compound	symmetry	method	surface energy σ [J/m^2]
(21-30) hexagonal Al₃TaN₄ surface	P6₃mc, hexagonal	r²SCAN	2.17